Simulation summary

formula; case; functional; remark; s-channel spin population in the atom's projector augmented-wave sphere [electrons]
a-InGaZnO4 (cooling rate 270 K/ps); "H atom (neighbours Zn at 1.68 Å (which has 4 O), Zn at 1.70 Å (4 O); nearest O at 2.40 and 2.42 Å) at interstitial H (charge 0; as H on metal; nearest metals Zn at 1.7 Å, Zn at 1.7 Å, Zn at 2.6 Å, Zn at 2.7 Å and Zn at 3.0 Å)"; r2SCAN; "a learned potential made the glass; this form is never the stable one in HSE06"; 0.135